DFT results

We ran the bands' velocities (r2SCAN, with PBEsol's spin-orbit correction) on Rh₂Sn₃ (space group #194) and found that its plasma energy in r2SCAN, with any correction for spin-orbit coupling is 5.22 eV.
We ran the bands' velocities (r2SCAN, with PBEsol's spin-orbit correction) on Zr₂SiSb₃ (space group #115) and found that its plasma energy in r2SCAN, with any correction for spin-orbit coupling is 3.20 eV.
When YAuIn₂ (space group #63) (spin-orbit: if heavy) is calculated with the bands' velocities (r2SCAN, with PBEsol's spin-orbit correction), the plasma energy in r2SCAN, with any correction for spin-orbit coupling is 3.72 eV.
We ran the bands' velocities (r2SCAN, with PBEsol's spin-orbit correction) on HfPtAl (space group #189) and found that its plasma energy in r2SCAN, with any correction for spin-orbit coupling is 3.27 eV.
When PtAg₈ (space group #139) is calculated with the bands' velocities (r2SCAN, with PBEsol's spin-orbit correction), the plasma energy in r2SCAN, with any correction for spin-orbit coupling is 6.41 eV.
We ran the bands' velocities (r2SCAN, with PBEsol's spin-orbit correction) on Hf₆CoSb₂ (space group #189) and found that its plasma energy in r2SCAN, with any correction for spin-orbit coupling is 3.29 eV.
We ran the bands' velocities (r2SCAN, with PBEsol's spin-orbit correction) on Sc3HfN4 (space group Pm-3m) (spin-orbit: if heavy) and found that its plasma energy in r2SCAN, with any correction for spin-orbit coupling is 5.06 eV.
We ran the bands' velocities (r2SCAN, with PBEsol's spin-orbit correction) on HfNb3C4 (space group Pm-3m) and found that its plasma energy in r2SCAN, with any correction for spin-orbit coupling is 6.73 eV.